Simulation summary

With PBEsol, we obtain for SnTiMoS6 (space group Cm) (remark: doubtful: it includes the strain energy of another functional's geometry) a formation energy of -0.8 eV atom⁻¹.